Computed values

orthorhombic BaZrTe3 (barium zirconium telluride) [Pnma, no. 62] by r²SCAN+rVV10 → mean electron mass 0.57 m_e